Computed values

Compound & Case & Method & Remark & Initial-state O 1s binding-energy shift (relative to its element's mean in the defect-free film) [eV] & Initial-state O 1s binding-energy shift (relative to the same atom without the defect) [eV] \\
\hline
glassy InGaZnO$_4$ & O atom (bonded to 1 Ga and 2 Zn; 2.77 Å from the defect) at an O vacancy (charge 0; the missing O was bonded to 1 In and 3 Zn; nearest metals Zn at 1.7 Å, Zn at 1.9 Å, In at 2.0 Å, Zn at 2.5 Å and Ga at 3.5 Å) & r2SCAN & not checked against measurements; a learned potential made the glass; it may ionize in a larger cell; with the core hole its sign may differ & -0.47 & 0.25 \\
amorphous In-Ga-Zn oxide (In:Ga:Zn = 4:2:3) & O atom (of a hydroxyl; neighbours Ga at 1.95 Å (which has 3 O), Zn at 2.26 Å (4 O), In at 2.35 Å (5 O); H at 1.022 Å; 1.02 Å from the defect) at interstitial H (charge -1; as a hydroxyl; nearest metals Zn at 2.3 Å, Ga at 2.3 Å, Zn at 2.6 Å, Zn at 2.7 Å and In at 2.7 Å) & r2SCAN & not checked against measurements; a learned potential made the glass; metals trap two of the electrons, and in HSE06 such forms are almost never as stable as charge +1; without the cell's charged background, about 0.2 eV higher per unit of positive charge; with the core hole its sign may differ & 0.41 & 0.17 \\